Within DFT (r2SCAN), tetragonal In3Mg4Ge (P4/mmm, tetragonal) is found to have a density of 4.950 g/cm^3, an average distance from each atom to its closest neighbor of 3.070 Å, a unit-cell edge length a of 3.184 Å, a length of lattice vector c of 17.02 Å and an average Ge-site bond length (12 nearest neighbors) of 3.019 Å.

Within DFT (r2SCAN), orthorhombic AlHg2CsTe4 (I222, orthorhombic) is found to have a density of 5.530 g/cm^3, an average distance from each atom to its closest neighbor of 2.811 Å, a unit-cell edge length a of 7.204 Å, a b-axis length of 9.152 Å, a length of lattice vector c of 9.759 Å and an average Al-site bond length (4 nearest neighbors) of 2.640 Å.

Within DFT (r2SCAN), cubic TiYF6 (Fm-3m, cubic) (biaxial ε∥ = +0.5%, (110) plane) is found to have a density of 2.915 g/cm^3.

Within hybrid DFT (HSE06), orthorhombic AlGa2N3 (F222, orthorhombic) is found to have a density of 5.229 g/cm^3 and an average distance from each atom to its closest neighbor of 1.919 Å.